Simulation summary

Q: What does RPBE//rev-vdW-DF2 give for Al(C2H5)3 on Al/Co-terminated CoAl(110) (remark: the same calculation in rev-vdW-DF2 missed its lab check; some starts fell apart, so it may be short-lived)?
A: The E_ads (negative if bound) is -0.24 eV and the E_form (ref. Al(s), CH4(g), H2(g)) is 4.72 eV.

Q: What does transition-state theory on rev-vdW-DF2//r2SCAN+rVV10 give for the reaction Ru(chd)(CO)3 → Ru(chd)(CO)3* (between the inhibitors; Ru(chd)(CO)3 = tricarbonyl(1,3-cyclohexadiene)ruthenium) at a full inhibitor layer of (dimethylamino)trimethylsilane (bound by SiMe3(NMe2) → SiC5H14N* + ½ H2; 1.9 per nm²) on clean Ru(0001) (at a gas pressure of 10 Pa, in a 1.57 nm² simulation cell) (remark: not checked against measurements; from a constrained structure, not a true saddle; the inhibitors move aside, over an unknown barrier; the top may be a constrained point on the way into the layer; with estimated vibrations)?
A: The log10 of the surface reaction rate constant relative to the adsorbed state, k in s⁻¹, T = 250 °C is 11.1.

Q: What does PBEsol on rescaled r2SCAN geometries give for a free-standing 0.95 nm thick (100) film of Mo (Im-3m) (6 atomic layers, 300 K, current along [001]) (remark: not checked against measurements)?
A: The conductance per unit width in the ballistic limit (Fermi energy shifted by -0.2 eV) is 14.9 G₀/nm, the conductance per unit width in the ballistic limit (Fermi energy shifted by -0.1 eV) is 14.5 G₀/nm, the conductance per unit width in the ballistic limit (Fermi energy shifted by +0.1 eV) is 11.2 G₀/nm and the conductance per unit width in the ballistic limit (Fermi energy shifted by +0.2 eV) is 9.38 G₀/nm.

Task: estimate the LDA on r2SCAN+rVV10 geometries result for a shorted capacitor of wurtzite Al0.67Sc0.33N (0001) between Al(111) electrodes (8 cation planes thick, ordered alloy with zigzag chains of the rarer cation, fcc Al strained to fit the film, abrupt single-domain model, with 1 N removed and 1 O added for each outermost cation at its top interface, polarized away from the top interface) (remark: the same calculation in HSE06 missed its lab check).
Answer: electron Schottky barrier height with polarization pointing away from the interface 0.35 eV, E_C − E_F at the interface that the polarisation points towards 0.80 eV, φ_Bp at the interface where P points from the electrode into the film 2.53 eV and Φ_p (P pointing toward the interface) 2.07 eV

Q: What does DFT (PBEsol) give for Pt_6 supported on bare W2N(001) with the tetragonal β-Mo2N structure (energetically preferred flat adsorption geometry) (remark: the surface is metastable, as it has a lower form)?
A: The minimum Pt–Pt distance within the cluster is 2.56 Å, the closest contact with a surface W atom is 2.52 Å, the q_B(cluster) is -3.15 e, the Σm_Hirshfeld over the cluster atoms (spin only) is 0.0 Bohr magnetons and the E_adh (vs. isolated cluster at its as-adsorbed geometry, positive if bound) is 25.47 eV.

Task: estimate the transition-state theory on rev-vdW-DF2//r2SCAN+rVV10 result for tetrakis(dimethylamido)hafnium adsorbed on a full inhibitor layer of pyrrole (bound by pyrrole → C4H4N* + ½ H2; 4.0 per nm²), less one molecule per cell, on clean Cu(111) (at a gas pressure of 10 Pa, in a 1.48 nm² simulation cell) (remark: not checked against measurements; the inhibitors move aside, over an unknown barrier; with estimated vibrations).
Answer: lg θ_eq for molecular adsorption at 250 °C, with no reactions considered -10.0

Q: What does r2SCAN+rVV10 give for the etch step *NH + HCl(g) → Cl (on 1 Al) + *NH-H (HCl splitting its H-Cl bond; once the site has reacted with 1 HCl) on bare AlN(10-10) slab (simulation cell of 0.93 nm²)?
A: The computed electronic band gap of the thin slab prior to the step, with surface states included is 3.01 eV, the computed thin-slab energy gap at the reaction saddle point, taking surface states into account is 2.89 eV and the computed E_g of the thin slab with adsorbed products, surface states included is 3.21 eV.

Q: What does HSE06 on r2SCAN+rVV10 geometries give for an isolated slab with 8 metal-atom layers built from bulk P42/nmc ZrO2 in the (112) orientation (Miller indices referred to a 3.6 × 3.6 × 5.2 Å cell, NH substituted for O, 3 per 37 Å² surface cell on each side) (remark: this method missed its lab check; sensitive to the arrangement of H; the k-mesh can miss a band edge)?
A: The IE from the bulk valence band edge (two-face mean) is 6.18 eV.

Q: What does r2SCAN meta-GGA give for an interstitial molybdenum impurity in amorphous hydrogenated silicon-rich nitride (SiN:H, 13% H) (total charge 0, sample mean over the set of cells) (remark: the glass is a bond-switching model)?
A: The net spin moment at the initial site of the migration path is 1 Bohr magnetons, the nearest-neighbour distance of Mo in the initial state of migration is 1.79 Å and the lattice strain energy of the amorphous network before the migration jump is 3.80 eV.

Task: estimate the scalar-relativistic r2SCAN result for an isolated pair of neutral Cd and I atoms (lowest electronic state found).
Answer: HOMO energy at 2.4 Å -5.36 eV and HOMO energy at 2.6 Å -5.63 eV

Q: What does transition-state theory on ωB97M-V//r2SCAN+rVV10 give for the reaction O-H* + Hf(OiPr)4 → O-Hf(OiPr)3* + iPrOH (Hf(OiPr)4 = tetraisopropoxohafnium) at a full inhibitor layer of bis(dimethylamino)dimethylsilane (bound by SiMe2(NMe2)2 + H* → SiC4H12N* + C2H7N; 2.1 per nm²) on a-SiO2 (4.1 OH/nm²) (at a gas pressure of 10 Pa, in a 1.45 nm² simulation cell) (remark: not checked against measurements; an unconfirmed saddle; one patch of a glass that a learned potential made; the slab has a lower form; with estimated vibrations)?
A: The Arrhenius activation energy of the reaction from the adsorbed state at 250 °C is 0.75 eV, the log10 of the surface reaction rate constant relative to the adsorbed state, k in s⁻¹, T = 250 °C is 5.9, the log10 of the back-reaction rate constant in s⁻¹ at 250 °C is 5.4 and the base-10 logarithm of the reactive sticking coefficient, 250 °C is -4.6.

Q: What does RPBE//rev-vdW-DF2 give for Ru(C2H4)F4* → RuF4* + C2H4* on Al-terminated RuAl(100) (remark: this method puts whole depositions too far uphill)?
A: The energy of reaction with all species adsorbed separately is 0.20 eV.